First-principles data

DFT-r2SCAN gives Sc3CSe2 (No. 71) a nearest neighbours (Sc–C) of 2.32 Å and a nearest neighbours (Sc–Se) of 2.66 Å.
DFT-r2SCAN predicts that SrCa2Au3 (No. 65) has a nearest neighbours (Ca–Au) of 3.06 Å and a nearest neighbours (Sr–Au) of 3.19 Å.
DFT-r2SCAN gives Cu2InBSe4 (No. 82) a bulk modulus of 75 GPa.
DFT-r2SCAN gives Mn6FePt (No. 123) a wavelength (dip in reflectance) of 480 nm and a reflectance (dip in reflectance) of 51 %.
r2SCAN+rVV10 gives Hf4Te5S (C2/m) a permittivity at 633 nm (ε1) of 9.9 and a permittivity at 633 nm (ε2) of 24.
DFT-r2SCAN predicts that YSc2Hf (No. 12) has an electrons per atom (filled shells, Y 4d) of 2.2, a band centre from the Fermi level (filled shells, Y 4d) of -1.04 eV, an electrons per atom (filled shells, Sc 3d) of 1.7, a band centre from the Fermi level (filled shells, Sc 3d) of -0.97 eV, an electrons per atom (filled shells, Hf 5d) of 3.2 and a band centre from the Fermi level (filled shells, Hf 5d) of -1.22 eV.
r2SCAN+rVV10 predicts that C16H48Si8 (No. 2) has a bulk over shear modulus of 1.97, a longitudinal sound speed of 3.51 km/s, a transverse sound speed of 1.93 km/s, a mean sound speed of 2.15 km/s, a Debye temperature of 300 K and a minimum lattice thermal conductivity of 0.90 W/(m K).
DFT-r2SCAN gives Ba2UO3N (No. 71) a largest spin moment within a sphere of 0.93 μB.
r2SCAN+U predicts that K4MgNp3O12 (No. 229) has a net magnetic moment of 0.00 μB per atom.
r2SCAN+rVV10 predicts that Sr2EuSe3 (No. 164) has an interband ε2 (3 eV) of 0.63 and an interband ε2 (5 eV) of 5.1.
r2SCAN+U gives KFeCr2O7(O2) (No. 11) a site moments (Fe) of 3.91 μB.
r2SCAN+rVV10 predicts that C12H34Cl6O14Tb2 (No. 2) has an electrons per atom (filled shells, Tb 5d) of 1.2, a band centre from the valence band top (filled shells, Tb 5d) of -2.88 eV, an electrons per atom (filled shells, H 1s) of 0.5, a band centre from the valence band top (filled shells, H 1s) of -5.25 eV, an electrons per atom (filled shells, C 2p) of 2.6 and a band centre from the valence band top (filled shells, C 2p) of -4.94 eV.
DFT-r2SCAN predicts that CsB5O8 (P21/c) has a formation energy of -2.59 eV per atom.
DFT-r2SCAN gives π-GdBO3 (No. 15) an electron density of states mass of 36 m_e, an effective density of conduction states at 300 K of 5.4e+21 per cm³, a distance to the next conduction band of its spin of 0.00 eV, a hole mass of 7.9 m_e, a hole density of states mass of 11 m_e and an effective density of valence states at 300 K of 9.1e+20 per cm³.
r2SCAN+U predicts that Sr2MnPtO6 (No. 87) has a formation energy of -2.11 eV per atom.
DFT-r2SCAN predicts that Ba3Al2ZrO8 (No. 164) has an electrons per atom (filled shells, Ba 5p) of 5.9, a band centre from the valence band top (filled shells, Ba 5p) of -11.00 eV, an electrons per atom (filled shells, Al 3p) of 0.8, a band centre from the valence band top (filled shells, Al 3p) of -3.12 eV, an electrons per atom (filled shells, Zr 4d) of 1.9 and a band centre from the valence band top (filled shells, Zr 4d) of -3.69 eV.
r2SCAN+rVV10 predicts that CuAuSe2 (No. 12) has a formation energy of -0.10 eV per atom.
DFT-r2SCAN predicts that Ca2Rh5AgB2 (No. 127) has a states at the Fermi level of 0.40 per eV per atom.
r2SCAN+U gives CaFe3F9 (No. 11) an energy above hull of 22 meV/atom and a density of 3.78 g/cm³.
DFT-r2SCAN predicts that YPd2Al (No. 166) has a colour CIELAB (L*) of 77, a colour CIELAB (a*) of 8, a colour CIELAB (b*) of 13 and a colour CIELAB (C*) of 15.
DFT-r2SCAN predicts that BiBS3O12 (No. 15) has an energy above hull of 0.0 meV/atom, a cohesive energy of 4.58 eV/atom, a density of 3.84 g/cm³ and a formation energy with spin-orbit coupling of -1.516 eV/atom.
DFT-r2SCAN predicts that Mg2AgBi (P4/mmm) has a reflectance (450 nm) of 74 %, a reflectance (550 nm) of 72 %, a reflectance (633 nm) of 76 % and a reflectance (650 nm) of 77 %.
DFT-r2SCAN gives CaGe4O9 (No. 5) a mean Bader basin volume (Ca) of 13.3 Å³, a mean Bader basin volume (Ge) of 7.0 Å³ and a mean Bader basin volume (O) of 14.2 Å³.
DFT-r2SCAN predicts that ZnGa12Al6 (R-3) has a states at the Fermi level per eV per atom of its element (Zn 3d) of 0.015, a states at the Fermi level per eV per atom of its element (Ga 4s) of 0.11, a states at the Fermi level per eV per atom of its element (Ga 4p) of 0.25 and a states at the Fermi level per eV per atom of its element (Al 3p) of 0.22.